| crystal | system | functional | remark | IR band intensity per simulation cell (electric field along the surface normal) [km/mol] |
|---|---|---|---|---|
| hydroxylated MgO(111), with 13.1 bridging OH per nm² | band of the bend of OH bonded to Hf and three Mg (the higher in wavenumber of 2 such; one mode per cell) at the reacting site after the step O-H* + HfCl4 → O-HfCl3* + HCl, 0.9 nm² supercell | rev-vdW-DF2 | not checked against measurements; the product may have lower forms | 94 |